r²SCAN run on KMnS2 (space group I-4m2) finished: magnetic moment per atom = 1.00 μB per atom
r²SCAN run on Ta5Al2C4N4 (space group P-3m1, No. 164) finished: magnetic moment per atom = 0.00 μB per atom
r2SCAN+rVV10 run on LiSiSe2 (space group P2/c) finished: magnetic moment per atom = 0.00 μB per atom
r²SCAN run on Ti3ZnO (space group Cmcm, No. 63) finished: magnetic moment per atom = 0.00 μB per atom
r2SCAN+U run on Fe4(SeO3)3(SeO4)3 (space group P-1, No. 2) finished: magnetic moment per atom = 0.00 μB per atom
HSE run on RbSr2Y2Ge2O8(AsO4) (space group I41/acd, No. 142) finished: magnetic moment per atom = 0.00 μB per atom
r²SCAN run on NaZnGe (space group P4/nmm, No. 129) finished: magnetic moment per atom = 0.00 μB per atom
r2SCAN+rVV10 run on Sr3AsCl3 (space group Pm-3m, No. 221) finished: magnetic moment per atom = 0.00 μB per atom
GGA-PBEsol run on CsNiV3O9 (space group P-6c2, No. 188) (remark: the magnetic order is undecided) finished: magnetic moment per atom = 0.14 μB per atom
r²SCAN run on LiNb12C9S6 (space group P-31m, No. 162) finished: magnetic moment per atom = 0.00 μB per atom
r²SCAN run on NaBiTe2 (space group R-3m, No. 166) finished: magnetic moment per atom = 0.00 μB per atom
r2SCAN+rVV10 run on RbNbTe2 (space group P63/mmc, No. 194) finished: magnetic moment per atom = 0.00 μB per atom
r2SCAN+rVV10 run on Ag3VS4 (space group Pmc21) finished: magnetic moment per atom = 0.00 μB per atom
r2SCAN+rVV10 run on Ba12Mg2ZrAs8Se4 (space group P2, No. 3) finished: magnetic moment per atom = 0.00 μB per atom
r²SCAN run on normal spinel Mg2SnO4 (space group Fd-3m, No. 227) finished: magnetic moment per atom = 0.00 μB per atom
LDA run on LiIr2Pt2 (space group P-3m1, No. 164) finished: magnetic moment per atom = 0.00 μB per atom
HSE run on ordered Sc0.5Al0.5N (space group P3m1, No. 156) finished: magnetic moment per atom = 0.00 μB per atom
r²SCAN run on Ti6NbV7S26 (space group P-3) (remark: the magnetic order is undecided) finished: magnetic moment per atom = 0.28 μB per atom
r²SCAN run on Li2V6C11 (space group Fmmm) finished: magnetic moment per atom = 0.00 μB per atom
r²SCAN run on La6Ac2O10NF (space group Pm, No. 6) finished: magnetic moment per atom = 0.00 μB per atom
r2SCAN+rVV10 run on Ta35AgTe5Se5 (space group P4, No. 75) finished: magnetic moment per atom = 0.00 μB per atom
r2SCAN+rVV10 run on Bi2Sn5O13 (space group P-1) finished: magnetic moment per atom = 0.00 μB per atom
r²SCAN run on ThCoSi3 (space group I4mm, No. 107) finished: magnetic moment per atom = 0.00 μB per atom
r²SCAN run on Sr6Pb2O (space group Fm-3m, No. 225) finished: magnetic moment per atom = 0.00 μB per atom